DFT results

Pt(CH2CHCH2)2 on Si-terminated PtSi(011) (cell axes b < a < c) pre-covered with 5.7 Cl/nm², slab cell with a surface area of 1.58 nm²
functional: RPBE//rev-vdW-DF2
remark: the same calculation in rev-vdW-DF2 missed its lab check on clean surfaces
adsorption energy E_ads (negative = bound): 2.23 eV
coverage-induced change in adsorption energy from the clean surface (positive if weaker): 4.64 eV

Si3H8 adsorbed on Si-terminated Mo3Si(110) precovered with 3.7 N(CH3)2 per nm², 1.35 nm² cell
functional: RPBE//rev-vdW-DF2
remark: the same calculation in rev-vdW-DF2 missed its lab check on clean surfaces; the layer rearranges into a higher form than its reference, and a lower one may exist; an adsorbate has partly split; the search may have missed a lower arrangement of the layer
adsorption energy E_ads (negative = bound): -0.16 eV

SiHCl3* on CoSi2(111) (Si-terminated) with 5.4 Co per nm² pre-adsorbed, slab cell with a surface area of 1.12 nm²
functional: rev-vdW-DF2
remark: this method missed its lab check on clean surfaces; it may split as it lands
adsorption energy E_ads (negative = bound): -0.99 eV

adsorption structure of BF3 on bare, non-hydroxylated β-Si3N4(0001), associative (non-dissociative) adsorption at 0.67 nm⁻²
functional: RPBE-D3//r2SCAN+rVV10
remark: not checked against measurements; the surface is metastable, as it has a lower form; at best metastable, as a reacted form is lower in r2SCAN+rVV10
adsorption energy (negative if bound): -0.30 eV